| Formula | Space group | System | Theory | Remark | Vertical emission energy if radiative (electron capture at charge +1) [eV] | Vertical photoionization energy (electron release from charge 0) [eV] | Vertical emission energy if radiative (hole capture at charge 0) [eV] | Vertical photoionization energy (hole release from charge +1) [eV] |
|---|---|---|---|---|---|---|---|---|
| 4H-SiC | P63mc | vacancy of C next to a vacancy of C, on the quasi-cubic site of C and the quasi-cubic site of C, net spin 1 μB at charge +1 and 0 μB at charge 0 | DD-r2SCAN | such values missed their lab check | 1.11 | 2.16 | 1.34 | 2.39 |